First-principles data

Formula & Symmetry & System & Method & Remark & Result & experiment \\
\hline
Cd3ZnSe4 & P-43m & on the lattice of Cd3ZnS4 & PBEsol+D3 & - & m$_{e}$* 0.08 m_0 & - \\
W$_{4}$GaTe$_{4}$Se$_{4}$ & F-43m, no. 216 & - & LDA & - & calculated E$_{g}$ 0.0 eV & - \\
EuNi & Cmcm, no. 63 & - & PBEsol & - & V/N 21 A^3/atom & - \\
ordered Sn$_{1.25}$Si$_{0.75}$Pb & P3m1, no. 156 & biaxial ε$_{∥}$ = +1.5%, (11-20) plane & PBEsol & - & density of states N(E) averaged over approximately E$_{F}$ ± 0.4 eV 0.271 states/eV per atom; E$_{strain}$ 3.492 meV/atom; mean in-plane stress (negative in compression) 1.178 GPa & - \\
Ta$_{2}$MoSe$_{4}$Te$_{2}$ & P3m1, no. 156 & biaxial ε$_{∥}$ = +1.5%, (0001) plane & r2SCAN+rVV10 & - & lattice constant a 3.526 Å; lattice constant c 20.62 Å; density 7.693 g/cm³; nearest-neighbor distance averaged over all atoms 2.648 Å; d$_{min}$(Te–first shell) 2.718 Å; maximum distance from Te to its first-shell neighbors 2.720 Å & - \\
SnBr$_{2}$I$_{2}$ & C2/c, no. 15 & at 0.5 GPa & r2SCAN+D3(BJ) & - & lattice constant a 13.18 Å; b 5.868 Å; lattice constant c 11.24 Å; density 4.532 g/cm³; nearest-neighbor distance averaged over all atoms 2.550 Å; d$_{min}$(Sn–first shell) 2.474 Å & SnBr2I2 (phase not stated) at ambient pressure: density 3.631 g/cm³ (288 K) \\
HfO2 & Pmn21 & +1.12% shear strain between [100] and [010] & PBEsol & - & E$_{strain}$ 0.397 meV/atom; τ 1.029 GPa & - \\
W & I4/mmm, no. 139 & - & LDA & doubtful: the cell is unstable against strain in DFT & c$_{11}$ 501.8 GPa; c$_{12}$ 229.0 GPa; c$_{13}$ 246.2 GPa; c$_{33}$ 403.3 GPa; c$_{44}$ 32.35 GPa & - \\
MoS$_{2}$ & R-3m, no. 166 & - & r2SCAN+rVV10 & - & density of states N(E) averaged over approximately E$_{F}$ ± 0.2 eV 0.452 states/eV per atom; ⟨v$_{F}$⟩ 3.564 10⁵ m/s & - \\
Co$_{2}$Pd$_{5}$Ni$_{5}$ & C2/m, no. 12 & - & r2SCAN & - & net spin moment 0.8 Bohr magnetons per atom & - \\
ZrTiIr & Imma & -1% biaxial strain in the (001) plane & PBEsol & - & density of states N(E) averaged over approximately E$_{F}$ ± 0.2 eV 0.804 states/eV per atom; E$_{strain}$ 2.972 meV/atom; mean in-plane stress (negative in compression) -2.673 GPa & - \\
Pb$_{3}$SnS$_{2}$Se$_{2}$ & Pmm2, no. 25 & +1% strain applied along the [100] axis & HSEsol & - & calculated E$_{g}$ 0.3 eV & - \\
Cs2CaZn2S4 & C2/m & +1% uniaxial strain along [010] & HSE06 & - & m$_{e}$* 0.29 m_0 & - \\
SrCaNI & P-6m2, no. 187 & P3m1 ordering, 100% unlike pairs & PBEsol & - & V/N 24 A^3/atom & - \\
C4H10Se & P21 & at 4 GPa & r2SCAN+D3(BJ) & - & V/N 7 A^3/atom & - \\
CoCuAl & Imma, no. 74 & - & MACE-MPA-0 (machine-learned potential) & - & formation enthalpy 0.1 eV atom⁻¹ & - \\